We ran PBEsol on anatase TiO2 (I41/amd) (+3% biaxial strain in the (001) plane) and found that its strain component in the direction normal to (001) is -3.919 %. When TiZrLaKO6 (I-4) (-1.5% biaxial strain in the (001) plane) is calculated with r2SCAN, the strain component in the direction normal to (001) is 1.156 %. When GeSi11 (P-4m2) (+2.4% biaxial strain in the (001) plane) is calculated with PBE, the strain component in the direction normal to (001) is -1.782 %. We ran PBEsol on Zr4CAs4 (I4/mmm) (+3% biaxial strain in the (001) plane) and found that its strain component in the direction normal to (001) is -3.805 %. We ran PBEsol on alpha-Zn3P2 (P4_2/nmc) (-1% biaxial strain in the (001) plane) and found that its strain component in the direction normal to (001) is 1.039 %. When matlockite PbFCl (-1.5% biaxial strain in the (001) plane) is calculated with PBEsol, the strain component in the direction normal to (001) is 1.997 %. We ran PBEsol on In2PAs (P-4m2) (-0.5% biaxial strain in the (001) plane) and found that its strain component in the direction normal to (001) is 0.558 %. We ran PBEsol on PbLi2GeS4 (I-4) (-1% biaxial strain in the (001) plane) and found that its strain component in the direction normal to (001) is 1.299 %. When SnSiTe (P4/nmm) (+1.6% biaxial strain in the (001) plane) is calculated with r²SCAN+rVV10, the strain component in the direction normal to (001) is -1.444 %. We ran PBEsol on tetragonal InLiO2 (-1.2% biaxial strain in the (001) plane) and found that its strain component in the direction normal to (001) is 2.151 %. When Pt3Cu2Hg3 (P4mm) (+1% biaxial strain in the (001) plane) is calculated with PBEsol, the strain component in the direction normal to (001) is -1.495 %. When tetragonal SrHfO3 (I4/mcm) (-2.4% biaxial strain in the (001) plane) is calculated with PBE, the strain component in the direction normal to (001) is 1.321 %.